Calculated properties

Pbcn BiVO4(010) on R-3m CaCN2(01-12) / r2SCAN+rVV10 with HSE06 band edges / valence-band edge of BiVO₄ above that of CaCN₂ -1.90 eV / conduction-band edge of BiVO₄ above that of CaCN₂ -3.21 eV
ZrSi₂/CdSe(0001) contact / r2SCAN with HSE06 band edges (remark: this method failed a lab check: a barrier's change between two contacts on one III–V crystal; this method failed a lab check: a barrier's change between two nitrides or other such compounds on Si or Ge) / Schottky barrier to the conduction band -0.40 eV / Schottky barrier to the valence band 1.81 eV
N replacing As or P at the interface of In₀.₅Al₀.₅As grown on InP(001), 1.43×10¹⁴ per cm² / HSE / interface segregation energy with respect to a bulk-like site in InP -0.32 eV / interface segregation energy with respect to a bulk-like site in In₀.₅Al₀.₅As 0.24 eV / dopant energy in bulk In₀.₅Al₀.₅As relative to bulk InP -0.56 eV / change in the band offsets of In₀.₅Al₀.₅As relative to InP -0.01 eV
Y3Si5 on Si(110), with segregated Ca / r2SCAN with HSE06 band edges (remark: this method failed its lab check) / Schottky barrier to the conduction band 0.41 eV / Schottky barrier to the valence band 0.71 eV
crystalline AlMo/a-Al₂O₃, with 4.5 O/nm² at the interface / r²SCAN (remark: a learned potential made the glass; this method failed its lab check) / gate electrode EWF 3.889 eV
Ag(001) deposited on polar orthorhombic hafnia-structured ZrO₂(210) / r2SCAN+rVV10 / vertical distance across the interface 2.00 Å
Fddd Ag2SO4(011) on Fd-3m ZnGa2O4(110) / r2SCAN+rVV10 / interfacial work of separation 1.11 J/m2 / smallest cross-interface atomic separation 2.08 Å / interface dipole potential step ΔV -0.31 eV
TeO₂(100) with a Te₂O₅(100) overlayer / r2SCAN+rVV10 with HSE06 band edges / valence-band edge of Te₂O₅ above that of TeO₂ -1.02 eV / conduction-band edge of Te₂O₅ above that of TeO₂ -1.81 eV